DFT results

the gas-phase dissociation C2HF5⁻ (much stretched) → CF3CHF⁻ + F, parent molecule: pentafluoroethane | ωB97M-V//ωB97X-D3(BJ) (remark: not checked against measurements; the ion is at best metastable) | dissociation energy D_0: 2.70 eV
gas-phase dissociation B(NMe2)2⁺ → B(NMe2)⁺ + NMe2 | ωB97M-V//ωB97X-D3(BJ) (remark: not checked against measurements) | dissociation energy D_0: 6.77 eV
the gas-phase dissociation ZnCl(OAc)⁺ (rearranged) → ZnCl + OAc⁺ (rearranged) | ωB97M-V//ωB97X-D3(BJ) (remark: not checked against measurements) | dissociation energy D_0: 1.74 eV
gas-phase reaction PH$_{2}$⁻ → PH⁻ + H | ωB97M-V//ωB97X-D3(BJ) (remark: not checked against measurements) | dissociation energy D_0: 3.51 eV
gas-phase reaction GeF$_{2}$Br⁻ → GeF$_{2}$⁻ + Br | ωB97M-V//ωB97X-D3(BJ) (remark: not checked against measurements) | dissociation energy D_0: 4.08 eV
dissociation of gaseous H$_{2}$NCH$_{2}$CH$_{2}$NH$_{2}$⁺ into NH$_{2}$CH$_{2}$CH$_{2}$NH and H⁺, parent molecule: ethylenediamine | ωB97M-V//ωB97X-D3(BJ) (remark: not checked against measurements) | dissociation energy D_0: 9.61 eV
the gas-phase dissociation AuMe⁻ → Au + CH3⁻ | ωB97M-V//ωB97X-D3(BJ) (remark: not checked against measurements) | dissociation energy D_0: 3.02 eV
gas-phase dissociation GeMeEt⁻ → GeEt + CH3⁻ | ωB97M-V//ωB97X-D3(BJ) (remark: not checked against measurements) | dissociation energy D_0: 3.20 eV
F⁻ formation from gas-phase OsF$_{5}$⁻ by neutral loss of OsF$_{4}$ | ωB97M-V//ωB97X-D3(BJ) (remark: not checked against measurements; a ground state's spin is unsure) | dissociation energy D_0: 3.92 eV
the gas-phase dissociation SiCl3(NEt2)⁻ → SiCl3⁻ + NEt2 | ωB97M-V//ωB97X-D3(BJ) (remark: not checked against measurements) | dissociation energy D_0: 1.36 eV
gas-phase dissociation GeCl3(NSi2H6)⁺ → GeCl3 + NSi2H6⁺ (rearranged) | ωB97M-V//ωB97X-D3(BJ) (remark: not checked against measurements) | dissociation energy D_0: 0.08 eV
gas-phase dissociation AlMe(OiPr)⁺ → AlMe⁺ + OiPr | ωB97M-V//ωB97X-D3(BJ) (remark: not checked against measurements) | dissociation energy D_0: 4.87 eV
dissociation of gaseous CH$_{2}$(SiCl$_{3}$)$_{2}$⁺ into SiCl$_{3}$CH$_{2}$SiCl$_{2}$ and Cl⁺, parent molecule: bis(trichlorosilyl)methane | ωB97M-V//ωB97X-D3(BJ) (remark: not checked against measurements) | dissociation energy D_0: 7.24 eV
gas-phase dissociation SiMe(NMe2)3⁺ → SiMe(NMe2)2 + NMe2⁺ | ωB97M-V//ωB97X-D3(BJ) (remark: not checked against measurements; a ground state's spin is unsure; the ion is taken intact, though it has a lower isomer) | dissociation energy D_0: 5.81 eV
gas-phase dissociation IrCp(SMe2)⁻ → IrCp⁻ + Me2S | ωB97M-V//ωB97X-D3(BJ) (remark: not checked against measurements) | dissociation energy D_0: 1.55 eV
gas-phase dissociation MoCl3(NEt2)⁺ → MoCl3 + NEt2⁺ (rearranged) | ωB97M-V//ωB97X-D3(BJ) (remark: not checked against measurements) | dissociation energy D_0: 0.39 eV
the gas-phase dissociation EtSH⁻ (in loosely held pieces) → CH3CHSH + H⁻, parent molecule: ethanethiol | ωB97M-V//ωB97X-D3(BJ) (remark: not checked against measurements; the ion is at best metastable) | dissociation energy D_0: 2.50 eV
gas-phase reaction CrO$_{2}$H$_{2}$⁻ → CrO$_{2}$H⁻ + H | ωB97M-V//ωB97X-D3(BJ) (remark: not checked against measurements; unsure, as CCSD(T) disagrees; the double hybrid and the other functionals disagree) | dissociation energy D_0: 2.30 eV
the gas-phase dissociation YI3⁻ → YI2 + I⁻ | ωB97M-V//ωB97X-D3(BJ) (remark: not checked against measurements) | dissociation energy D_0: 2.76 eV
gas-phase elimination of the OH⁻ anion from SnF(OH)⁻ to leave SnF | ωB97M-V//ωB97X-D3(BJ) (remark: not checked against measurements) | dissociation energy D_0: 3.15 eV
loss of OH⁺ from gaseous InH(OH)⁺ to leave neutral InH | ωB97M-V//ωB97X-D3(BJ) (remark: not checked against measurements) | dissociation energy D_0: 8.31 eV
gas-phase dissociation SbMe2(NCO)⁻ → SbMe(NCO) + CH3⁻ | ωB97M-V//ωB97X-D3(BJ) (remark: not checked against measurements) | dissociation energy D_0: 3.01 eV
gas-phase dissociation ZrF4(thf)⁺ (in loosely held pieces) → ZrF4⁺ + THF, thf: tetrahydrofuran | ωB97M-V//ωB97X-D3(BJ) (remark: not checked against measurements) | dissociation energy D_0: 4.86 eV
fragmentation of gaseous IrBr$_{2}$⁺ to IrBr⁺ and a neutral Br atom | ωB97M-V//ωB97X-D3(BJ) (remark: not checked against measurements; a ground state's spin is unsure) | dissociation energy D_0: 2.42 eV
the gas-phase dissociation Co(SiH3)(CO)4⁺ → Co(CO)4⁺ + SiH3 | ωB97M-V//ωB97X-D3(BJ) (remark: not checked against measurements; far from the other functionals; the double hybrid and the other functionals disagree; a ground state's spin is unsure) | dissociation energy D_0: 1.70 eV
F⁻ formation from gas-phase LuF$_{3}$⁻ by neutral loss of LuF$_{2}$ | ωB97M-V//ωB97X-D3(BJ) (remark: not checked against measurements) | dissociation energy D_0: 4.27 eV
the gas-phase dissociation Ru(allyl)(cod)⁺ → Ru(allyl)⁺ + cod, cod: 1,5-cyclooctadiene | ωB97M-V//ωB97X-D3(BJ) (remark: not checked against measurements) | dissociation energy D_0: 3.22 eV
breakup of the gaseous Zr(NH$_{2}$)⁺ ion into a singly charged zirconium cation and neutral NH$_{2}$ | ωB97M-V//ωB97X-D3(BJ) (remark: not checked against measurements; an atom's spin-orbit lowering may be too small) | dissociation energy D_0: 4.46 eV
gas-phase dissociation Mo(NtBu)Br⁻ → MoBr⁻ + NtBu | ωB97M-V//ωB97X-D3(BJ) (remark: not checked against measurements) | dissociation energy D_0: 4.61 eV
Ir(NO)⁻(g) → Ir(g) + NO⁻(g) | ωB97M-V//ωB97X-D3(BJ) (remark: not checked against measurements; unsure, as CCSD(T) disagrees; includes a large, rough spin-orbit shift) | dissociation energy D_0: 3.44 eV
gas-phase dissociation Ru(NMe2)⁺ → Ru + NMe2⁺ | ωB97M-V//ωB97X-D3(BJ) (remark: not checked against measurements; a ground state's spin is unsure; an atom's spin-orbit lowering may be too small; the ion is taken intact, though it has a lower isomer) | dissociation energy D_0: 4.40 eV
gas-phase dissociation InEt(hmds)⁻ → In(hmds)⁻ + C2H5, hmds: bis(trimethylsilyl)amido | ωB97M-V//ωB97X-D3(BJ) (remark: not checked against measurements) | dissociation energy D_0: 2.13 eV